Simulation summary

compound & space group & functional & nearest neighbours (Cu–S) [Å] & nearest neighbours (Sc–S) [Å] \\
\hline
CuScS2 & P2/m & r2SCAN meta-GGA & 2.29 & 2.58 \\